Calculated properties

HISS run on interstitial H near the GeO2/Ge(111) interface, 2.9 Å inside the Ge at interface 1, bonds to 1 Ge in the +1 charge state and to 1 Ge in the -1 charge state, Fermi level at Ge VBM, against molecular H2 (remark: one site in one model; its depth differs with its charge; not checked against measurements) finished: E_f (q = +1) = 0.81 eV
GGA-PBEsol run on polar orthorhombic (Pca21) ZrO2 with La on 6.25% of the cation sites and H on 3.12% of the anion sites, stress-free, one quasi-random Zr30La2O62H2 cell, uniform polarization reversal through the tetragonal structure (remark: not checked against measurements) finished: ferroelectric switching energy barrier = 48.6 meV per formula unit, total energy change on polarization reversal with the dopant configuration frozen = 33.5 meV per formula unit, ferroelectric polarization Ps along c, half of the total reversal 2P_s = 48.0 μC cm⁻²
RPBE on r²SCAN geometries run on IrSi (Pnma), La migration by the vacancy mechanism, on Si's site, paired with a vacancy of Si, axes b < a < c (remark: the same calculation in r2SCAN missed its lab check; may not be converged with the cell's size; an upper bound) finished: extrinsic diffusion activation energy (fixed vacancy concentration) = -0.35 eV
HSE06 on r²SCAN geometries run on amorphous In-Zn oxide (In:Zn = 2:1), In atom (bonded to 5 O at 2.08 to 2.22 Å), defect-free, quenched sample 5 (remark: such values missed their lab check, which had only other elements; a learned potential made the glass) finished: ¹¹⁵In quadrupolar coupling constant C_Q = 129 MHz
PBEsol on r²SCAN geometries run on interstitial Mg in amorphous SiOCN containing 11% H, charge state q = 0, arithmetic mean over cells (remark: not checked against measurements; the glass is a bond-switching model; a lower path may be missing) finished: migration energy barrier to a distance of 10 Å, referenced to the lowest site = 2.14 eV
r²SCAN run on amorphous indium gallium oxide with an atomic In:Ga ratio of 2:1, O atom (bonded to 3 In and 1 Ga; 3.93 Å from the defect) at an O vacancy (charge 0; the missing O was bonded to 4 In; nearest metals In at 1.7 Å, In at 1.9 Å, In at 2.3 Å, In at 2.4 Å and Ga at 3.5 Å) (remark: not checked against measurements; a learned potential made the glass; it may ionize in a larger cell; with the core hole its sign may differ) finished: initial-state O 1s core-level shift (CLS) from the mean O binding energy in the defect-free film = 0.24 eV, O 1s binding energy shift without final-state effects, relative to the same atom in the absence of the defect = -0.24 eV
r²SCAN run on interstitial Co atom in a-SiOₓ (x = 1.5), ensemble mean over amorphous models, lowest-energy site in each (remark: not checked against measurements; the glass is a bond-switching model; inside a band) finished: (1+/2+) charge transition level above the VBM = -0.70 eV
r²SCAN+rVV10 run on α-Al2O3(0001) surface without adsorbates, band of the rock of CH3 bonded to N (mixed with the antisymmetric deformation of CH3 bonded to N; the highest in wavenumber of 4 such; one mode per cell) at the reacting site after the step SiMe2(NMe2)2 → SiMe2(NMe2)* + NMe2*, supercell cross-section 1.4 nm² (remark: other bonds also changed, which the equation doesn't show; the product may have lower forms) finished: share of the assigned vibration in the band = 64 %
HSE run on Ni on Mo's site beside an adatom of H in free-standing monolayer 2H-MoS2 (remark: the spin is unsure; may be a broken-symmetry spin state; such sites, shapes and spins missed their lab check) finished: M_tot (spin only, q = +1) = 0.0 μ_B
LDA on PBEsol geometries run on nickel monoaluminide (NiAl) (No. 221), silicon atoms randomly occupying aluminum lattice sites, 12% of Al sites, equivalent to 6.1 per 100 total lattice sites finished: DOS at EF = 0.37 states/(eV atom)
HSE06 ΔSCF on r²SCAN+rVV10 geometries run on clean (11-20) surface of the 4H polytype of SiC, Cl atom (bonded to Hf; Cl-Hf 2.33 Å) of intact adsorbed HfCl4, coverage = 0.93/nm2 (remark: its lab check passed, but had no case like this) finished: Cl 2p3/2 BE (vs. E_vac of the adsorbate-free surface, one-point calibration to experiment) = 204.55 eV
LAK ΔSCF on r²SCAN geometries run on melt-quenched amorphous InGaZnO4 (quench rate 3 K/ps), O atom (neighbours Ga at 1.87 Å (which has 3 O), Ga at 1.89 Å (4 O), Zn at 2.05 Å (4 O); 2.21 Å from the defect) at an O vacancy holding one H (charge -1; as H on metal; the missing O was bonded to 1 In, 1 Ga and 1 Zn; nearest metals Zn at 1.7 Å, In at 2.0 Å, Ga at 2.6 Å, Ga at 3.4 Å and Ga at 3.6 Å) (remark: not checked against measurements; a learned potential made the glass; metals trap two of the electrons, and in HSE06 such forms are almost never as stable as charge +1; without the cell's charged background, about 0.2 eV higher per unit of positive charge) finished: O 1s core-level shift (CLS) from the mean O binding energy in the pristine film = -0.32 eV
PBEsol on HSE06 geometries run on Al2O3-on-GaN heterostructure with (0001) substrate orientation, O vacancy with added H (charge +3; 2.7 Å into the amorphous Al2O3 from the interface at the Ga face (0001) of GaN; nearest its centre are H at 0.0 Å, O at 1.0 Å and Al at 2.3 Å) in a stack (remark: atoms' shifts narrowly missed their lab check; one small model of the interface; the glass has partly ordered; includes a wider rearrangement of the stack; atoms move off their sites; the passivant doesn't stay bonded at the defect) finished: initial-state contribution to the defect-induced O 1s binding-energy shift of an atom 1.0 Å from the defect's center = 3.34 eV, initial-state contribution to the defect-induced Al 2p binding-energy shift of an atom 2.3 Å from the defect's center = 2.01 eV, initial-state contribution to the defect-induced Al 2p binding-energy shift of an atom 2.4 Å from the defect's center = 1.91 eV, initial-state contribution to the defect-induced O 1s binding-energy shift of an atom 2.4 Å from the defect's center = 1.43 eV, initial-state contribution to the defect-induced O 1s binding-energy shift of an atom 2.6 Å from the defect's center = 1.00 eV, defect-induced initial-state O 1s binding-energy shift for one atom 2.7 Å from the defect center (lower-valued of 2 site types at that distance) = 0.90 eV
RPBE ΔSCF on r²SCAN+rVV10 geometries run on adsorbate-free Mo(110), Cr atom (bonded to 6 C) of intact adsorbed Cr(CO)6, coverage = 0.89/nm2 (remark: not checked against measurements; less sure for a transition metal in a compound) finished: EB(Cr 2p3/2) + Φ(adsorbate-free surface) − EB(Cr 2p3/2 of Cr bonded to 6 C in gas-phase Cr(CO)6) = -2.75 eV
RPBE//r²SCAN+rVV10 run on β-Si3N4(0001) surface with 6.0 NH2/nm² and 6.0 NH/nm², reaction N-H* + Ni(iPr-amd)2 → N-Ni(iPr-amd)* + HiPr-amd (first ligand exchange; iPr-amd = N,N'-diisopropylacetamidinato), periodic surface cell, 1.50 nm² (remark: r2SCAN+rVV10 missed its lab check on barriers; a higher saddle may lie on the way; a spin crossing wasn't calculated) finished: barrier height referenced to the adsorbed state = 2.18 eV, transition-state energy relative to the separated reactants = 2.67 eV, reverse activation energy from the adsorbed products = 0.21 eV
HSE run on c-indium sesquioxide, Mg_In–Ti_In pair, ground-state configuration in each charge state (remark: not checked against measurements) finished: V_rel (q = 0) = -12.3 Å^3, lower bound over defect orientations of the formation energy change per unit tensile biaxial strain in the (001) plane, defect charge 0 = 127 meV/%, (dE_f/dε_∥)_max over orientations, (001) biaxial strain, tension positive, q = 0 = 145 meV/%, dE_f/dε for uniaxial stress ∥ [110] (ε > 0 in tension, q = 0, min. over orientations) = 39 meV/%, highest slope of formation energy vs. tensile strain among defect orientations, uniaxial stress along [110], charge 0 = 56 meV/%
optB86b-vdW on r²SCAN geometries run on ditantalum carbide (Ta2C) (No. 164), Os dissolved, rich limits from the elemental reference phases or the onset of spontaneous vacancy formation, neglecting secondary compound phases (remark: not checked against measurements; a lower, disordered structure isn't counted; this route is in doubt) finished: activation energy for interstitial diffusion at equilibrium under Ta-rich conditions, referenced to the most stable site = 7.73 eV, activation energy for interstitial diffusion at equilibrium under C-rich conditions, referenced to the most stable site = 8.72 eV
scalar-relativistic r²SCAN run on isolated neutral Lu–Lu atom pair, lowest-lying state found, unrestricted orbitals finished: N↑ − N↓ at 1.5 Å separation = 4, N↑ − N↓ at 1.6 Å separation = 4, N↑ − N↓ at 1.8 Å separation = 4, N↑ − N↓ at 2 Å separation = 0.00, N↑ − N↓ at 2.4 Å separation = 4
LAK ΔSCF on r²SCAN geometries run on amorphous InGaZnO_x (In/Ga/Zn molar ratio 2/1/3), O atom (neighbours Zn at 1.87 Å (which has 3 O), Zn at 1.98 Å (4 O), Zn at 2.04 Å (4 O), Zn at 2.07 Å (5 O); 2.93 Å from the defect) at an O vacancy (charge +2; the missing O was bonded to 2 Ga and 1 Zn; nearest metals Ga at 1.4 Å, Zn at 2.2 Å, Ga at 2.5 Å, Zn at 2.7 Å and Zn at 2.8 Å) (remark: not checked against measurements; a learned potential made the glass; includes a lasting rearrangement of the glass; without the cell's charged background, about 0.2 eV higher per unit of positive charge) finished: O 1s core-level shift (CLS) from the mean O binding energy in the pristine film = 0.69 eV
r²SCAN on r²SCAN+rVV10 geometries run on T-phase (P42/nmc) Hf0.5Zr0.5O2 (101) film with 6 layers of metal ions and vacuum on both sides, indexed on a 3.6 × 3.6 × 5.2 Å cell, Hf and Zr in alternate planes, 1×2 cell, bare, doped with 1 Si for Hf per 90 Å² cell, dopants in the second cation layer at the face with the lower vacuum level before doping (remark: not checked against measurements) finished: Si substitution energy referenced to α-cristobalite (taken up) and monoclinic HfO2 (given off) = 0.605 eV per Si, vacuum-level shift on doping at the face where the level was initially higher minus that at the face where it was initially lower = 0.19 eV
RPBE run on titanium(III) nitride (TiN) (No. 225), ordered alloy with F substituting for 1 of 8 N atoms, neutral Ti8N7F cell of symmetry Fm-3m, in tension along [100], other stresses relaxed finished: Cauchy stress at 15% tensile strain = 21.0 GPa, Cauchy stress at 17.5% tensile strain = 20.7 GPa
HSE run on hafnium zirconate (HfZrO4) (No. 7), W_Hf–Vac_O pair, polar orthorhombic phase, Hf and Zr in alternate (001) planes, charge -1, spin 1/2, on the O site with 1 Hf and 2 Zr at a mean 2.11 Å, about C1 symmetry, nucleus: Zr with 7 O at 2.03 to 2.32 Å, 3.44 Å from the atom with the most spin (remark: not checked against measurements; this charge is never the stable one; the ground state is unsure) finished: ⁹¹Zr quadrupole coupling constant CQ = -25.7 MHz, ηQ = 0.69
HSE run on Ta3N5 (Cmcm), vanadium (V, which isn't a vacancy) on Ta's site, on the 8f site with 6 N neighbours at a mean 2.09 Å (remark: this method missed its lab check on levels) finished: zero-phonon energy for hole capture at a centre of charge -1 = 1.41 eV, reorganization energy for hole capture by the q = -1 defect = 0.68 eV, mean phonon energy of the q → q + 1 hole-capture transition with q = -1 = 71 meV, lower bound on the Huang–Rhys factor S for hole capture in charge state -1 = 9.6, ΔEb (classical, nonradiative hole capture, q = -1) = 0.20 eV, Eem (radiative h⁺ capture, initial charge -1) = 0.73 eV
PBEsol on r²SCAN geometries run on Re on Ti's site in amorphous Ti47N33O20, mean over sites (remark: not checked against measurements; a learned potential made the glass) finished: E_f of the substitutional defect relative to bulk Re and bulk Ti = 3.62 eV